Computed values

unsupported 4-cation-layer (100) slab cleaved from ferroelectric o-ZrO2 (Pca21), polar axis c, with 2 × (O replaced by 2 F) on each face per 26 Å² cell by LDA on r²SCAN+rVV10 geometries (remark: not checked against measurements; the bare film is only metastable) -> E(products) − E(reactants) per O replaced by 2 F when the clean slab reacts with HF and liberates H2O -2.566 eV
unsupported (100) nanosheet comprising 6 cationic layers of antipolar Pbca-HfO2, indexed on a 10.0 × 5.2 × 5.0 Å cell, with 1 × (O added as a peroxide) on each face per 26 Å² cell by one-shot HSE06 on r²SCAN+rVV10 orbitals and geometries (remark: not checked against measurements; the bare film is only metastable) -> energy of the peroxide-bearing film minus that of the bare film and the O2 consumed, per added O 0.245 eV, IP − IP_bare (each from the bulk valence band edge and averaged over both faces) -0.04 eV
unsupported 8-cation-layer (011) slab cleaved from ferroelectric o-Hf0.5Zr0.5O2 (Pca21), polar axis c, Hf and Zr in alternate planes, with 2 × (F⁻ added on the positive face and O replaced by F on the negative face) per 37 Å² cell by one-shot HSE06 on r²SCAN+rVV10 orbitals and geometries (remark: not checked against measurements; includes the effect of the field from its faces' net charge; the bare film is only metastable; it may have no barrier to the lower form; only metastable) -> surface charge-pair formation energy E_f with respect to the clean film (per pair, HF in, H2O out, favorable if negative) -2.236 eV